{"formula": "orthorhombic beryllium silicon nitride", "case": "+1.6% biaxial strain in the (001) plane", "xc": "PBEsol", "total (electronic + ionic) dielectric constant": 9}
{"formula": "BaSrCu2S2F2", "sg": "P4mm", "xc": "r²SCAN+D4", "total (electronic + ionic) dielectric constant": 13}
{"formula": "C4 Cu1 Ga1 P4", "sg": "P4̄3m, no. 215", "xc": "LDA", "total (electronic + ionic) dielectric constant": 4}
{"formula": "ZnCd2C3N6", "sg": "C2/m", "case": "+2% biaxial strain in the (010) plane", "xc": "r2SCAN", "total (electronic + ionic) dielectric constant": 18}
{"formula": "Al1 O6 Sc1 W1", "sg": "P3̄1c, no. 163", "xc": "r2SCAN", "remark": "doubtful: two programs disagree under PBEsol", "total (electronic + ionic) dielectric constant": 37}
{"formula": "moganite (silicon dioxide)", "case": "+1.5% biaxial strain in the (010) plane, other dimensions held", "xc": "PBEsol", "total (electronic + ionic) dielectric constant": 4, "experimental value": "unstrained SiO2 (phase not stated): static permittivity = 3.9"}
{"formula": "Cs1 F5 Pb2", "sg": "I4/mmm, no. 139", "case": "-0.8% uniaxial strain along [100]", "xc": "PBEsol", "total (electronic + ionic) dielectric constant": 17}
{"formula": "Br1 Cd1 Cl3 K2", "sg": "Cm, no. 8", "xc": "PBEsol", "total (electronic + ionic) dielectric constant": 8}
{"formula": "KCa2InCl6", "sg": "R3", "xc": "r2SCAN", "total (electronic + ionic) dielectric constant": 12}
{"formula": "Ga1 Na1 S1 Te1", "sg": "Cc, no. 9", "xc": "PBEsol", "total (electronic + ionic) dielectric constant": 10}
{"formula": "In1 K2 O4 Sc1", "sg": "P2/m, no. 10", "xc": "r2SCAN", "total (electronic + ionic) dielectric constant": 13}
{"formula": "ScVO₄ (scandium vanadate)", "sg": "P2/c, no. 13", "case": "-1.6% uniaxial strain along [010]", "xc": "r2SCAN", "remark": "doubtful: two programs disagree under PBEsol", "total (electronic + ionic) dielectric constant": 33}
{"formula": "InAlWO6", "sg": "P-31c", "case": "+2% biaxial strain in the (0001) plane", "xc": "PBEsol", "total (electronic + ionic) dielectric constant": 26}
{"formula": "Ruddlesden-Popper strontium orthotitanate", "xc": "r2SCAN", "total (electronic + ionic) dielectric constant": 59, "experimental value": "static permittivity = 37 (ceramic, microwave frequency)"}
{"formula": "H4 La4 S2 Se1 Te1", "sg": "C2/m, no. 12", "case": "+1.5% biaxial strain in the (010) plane", "xc": "PBEsol", "total (electronic + ionic) dielectric constant": 16}
{"formula": "As1 P1 Se8 Y2", "sg": "C2, no. 5", "xc": "r²SCAN+D3(BJ)", "remark": "doubtful", "total (electronic + ionic) dielectric constant": 20}
{"formula": "K2NaVO8", "sg": "I-42m", "xc": "r2SCAN", "total (electronic + ionic) dielectric constant": 16}
{"formula": "InVO4", "sg": "Cmcm", "case": "+1.5% biaxial strain in the (100) plane, other dimensions held", "xc": "PBEsol", "total (electronic + ionic) dielectric constant": 10}
{"formula": "Na2 Rb1 S3 Sb1 Se1", "sg": "Cm, no. 8", "case": "on the lattice of CsNa2SbSeS3", "xc": "r2SCAN", "total (electronic + ionic) dielectric constant": 8}
{"formula": "B3 Ca5 F1 O9", "sg": "Cm, no. 8", "case": "-0.75% uniaxial strain along [010]", "xc": "r2SCAN", "total (electronic + ionic) dielectric constant": 10}
{"formula": "GaAl3PAs3", "sg": "Cm", "case": "-1.5% biaxial strain in the (010) plane", "xc": "PBEsol", "total (electronic + ionic) dielectric constant": 12}
{"formula": "Mg6 S5 Te1", "sg": "P31m, no. 157", "xc": "PBEsol", "total (electronic + ionic) dielectric constant": 7}
{"formula": "Ba2 O3 Sr1", "sg": "Cmcm, no. 63", "case": "at 3 GPa", "xc": "r2SCAN", "total (electronic + ionic) dielectric constant": 17}
{"formula": "In1 N3 Sc1 Y1", "sg": "P3m1, no. 156", "xc": "SG4", "total (electronic + ionic) dielectric constant": 44}